{"formula": "Li4O4Ti", "sg": "P-43m", "xc": "r²SCAN", "density [g/cc]": 2.73, "energy relative to the most stable decomposition products [meV/atom]": 87, "E_coh [eV atom⁻¹]": 4.98}
{"formula": "GdPdHg", "sg": "P-62m", "xc": "r²SCAN", "highest magnetic moment on any atom [μB]": 7.14, "magnetic polarization J [T]": 1.32, "abs((N_↑ − N_↓)/(N_↑ + N_↓)) at EF [%]": 13, "energy gain of the FM state over the most stable alternative spin configuration [meV per magnetic atom]": 6}
{"formula": "Ba4O12TiZr3", "sg": "P4/mmm", "xc": "HSE06", "formation energy [eV atom⁻¹]": -3.4}
{"formula": "AlGaTi2", "sg": "P4/mmm", "xc": "r²SCAN", "formation energy [eV atom⁻¹]": -0.5}